Within optB88-vdW//r2SCAN+rVV10, the reaction Hf(NMe2)4 → Hf(NMe2)3* + NMe2* (Hf(NMe2)4 = tetrakis(dimethylamido)hafnium) at a full inhibitor layer of C6H6 (bound by C6H6 → C6H6*; 2.5 per nm²) on bare Ru(0001) (1.57 nm² cell) (remark: not checked against measurements; from a constrained structure, not a true saddle; includes a rearrangement of the surface; the inhibitors move aside, over an unknown barrier) is found to have a transition-state level, with the zero of energy at the separated reactants of 0.59 eV, an activation barrier from the adsorbed state of 1.54 eV and a shift of the transition-state energy by the inhibitor, inhibited less uninhibited surface, each at its best site of 3.15 eV.
Within HSE06-D3(BJ)//r2SCAN+rVV10, the reaction N-H* + MoCl5 → N-MoCl4* + HCl at a full inhibitor layer of trichloro(propyl)silane (bound by Si(nPr)Cl3 + H* → SiC3H7Cl2* + HCl; 2.6 per nm²), less one molecule per cell, on amorphous Si3N4 film surface with NH2 and NH site densities of 4.3 and 4.3 nm⁻², respectively (supercell area of 1.16 nm²) (remark: not checked against measurements; from a constrained structure, not a true saddle; its edge-sharing tetrahedra may be unusually reactive; one patch of a glass that a learned potential made; the slab has a lower form) is found to have a transition-state level, with the zero of energy at the separated reactants of 0.13 eV, an activation barrier from the adsorbed state of 1.12 eV and a shift of the transition-state energy by the inhibitor, inhibited less uninhibited surface, each at its best site of 1.40 eV.
The reaction O-[C8H11O2Si]* + MoO2Cl2 → O-MoOCl2(O[C8H11O2Si])* at a full inhibitor layer of trimethoxy(phenyl)silane (bound by SiPh(OMe)3 + H* → SiC8H11O2* + CH4O; 2.1 per nm²) on amorphous SiO2 film surface with an areal OH density of 4.1/nm² (supercell area of 1.45 nm²) was studied in HSE06-D3(BJ)//r2SCAN+rVV10 (remark: not checked against measurements; one patch of a glass that a learned potential made; the slab has a lower form), where its transition-state level, with the zero of energy at the separated reactants equals 0.73 eV, its activation barrier from the adsorbed state equals 1.41 eV and its E(adsorbed products) − E(separated reactants) equals -0.71 eV.
Within HSE06-D3(BJ)//r2SCAN+rVV10, the reaction O-H* + HfCp2Cl2 → O-Hf(C5H5)2Cl* + HCl (HfCp2Cl2 = dichlorobis(cyclopentadienyl)hafnium) at a full inhibitor layer of butanethiol (bound by BuSH + OH* → C4H9S* + H2O; 3.3 per nm²), less one molecule per cell, on amorphous HfO2 with 6.7 OH per nm² (1.19 nm² cell) (remark: not checked against measurements; from a constrained structure, not a true saddle; one patch of a glass that a learned potential made) is found to have a transition-state level, with the zero of energy at the separated reactants of -0.85 eV, an activation barrier from the adsorbed state of 0.08 eV and a shift of the transition-state energy by the inhibitor, inhibited less uninhibited surface, each at its best site of -0.05 eV.
Within HSE06-D3(BJ)//r2SCAN+rVV10, the reaction O-[C3H7Cl2Si]* + MoCl5 → O-MoCl4* + [C3H7Cl2Si]Cl at a full inhibitor layer of trichloro(propyl)silane (bound by Si(nPr)Cl3 + H* → SiC3H7Cl2* + HCl; 2.7 per nm²), less one molecule per cell, on amorphous Al2O3 film surface with an areal OH density of 7.2/nm² (supercell area of 1.11 nm²) (remark: not checked against measurements; an unconfirmed saddle; one patch of a glass that a learned potential made; the slab has a lower form) is found to have a transition-state level, with the zero of energy at the separated reactants of 0.14 eV and an activation barrier from the adsorbed state of 1.68 eV.
The reaction Ta(NtBu)(NMe2)3 → Ta(NtBu)(NMe2)2* + NMe2* (Ta(NtBu)(NMe2)3 = (tert-butylimido)tris(dimethylamido)tantalum) at a full inhibitor layer of (dimethylamino)trimethylsilane (bound by SiMe3(NMe2) → SiC5H14N* + ½ H2; 2.0 per nm²), less one molecule per cell, on pristine W(110) (supercell area of 1.48 nm²) was studied in r2SCAN+rVV10 (remark: not checked against measurements), where its transition-state level, with the zero of energy at the separated reactants equals -1.60 eV, its activation barrier from the adsorbed state equals 0.59 eV, its shift of the transition-state energy by the inhibitor, inhibited less uninhibited surface, each at its best site equals 2.72 eV and its E(adsorbed products) − E(separated reactants) equals -2.23 eV.
The reaction Mo(cht)(CO)3 → C10H7MoO3* + H* (by C-H scission, on the surface's metal atoms; Mo(cht)(CO)3 = tricarbonyl(cycloheptatriene)molybdenum) at a full inhibitor layer of butylphosphonic acid (bound by BuPO3H2 → PC4H10O3* + ½ H2; 5.6 per nm²) on bare TiN(100) (1.78 nm² cell) was studied in optB88-vdW//r2SCAN+rVV10 (remark: not checked against measurements; a surface atom is drawn up, over an unknown barrier; from a constrained structure, not a true saddle; its electronic state is in doubt), where its transition-state level, with the zero of energy at the separated reactants equals 9.32 eV, its activation barrier from the adsorbed state equals 9.89 eV and its shift of the transition-state energy by the inhibitor, inhibited less uninhibited surface, each at its best site equals 9.77 eV.